compound & space group & method & colour parameter L* & CIELAB a* & CIELAB yellow-blue coordinate b* & C* (CIELAB color) \\
\hline
Ag5CuGa4 & C2/m, No. 12 & r²SCAN & 91 & 0.00 & 1 & 1 \\
Au8PdY2 & Immm, No. 71 & r²SCAN & 78 & -2 & 3 & 4 \\
Ga5GeRh6 & Cmmm, No. 65 & r²SCAN & 75 & 0.00 & 0.00 & 0.00 \\
Ni6Ge2H & Fm-3m & r²SCAN & 84 & 2 & 9 & 9 \\
Ag2BaBi2 & P4/nmm, No. 129 & r2SCAN+rVV10 & 73 & -1 & -4 & 4 \\
CaRh3ZnGa & P-6m2 & r²SCAN & 84 & 1 & 7 & 7 \\
AgAuAl & Cmcm & r²SCAN & 85 & 0.00 & 0.00 & 0.00 \\
Co2RhPd & P4/mmm & r²SCAN & 86 & -1 & 1 & 1 \\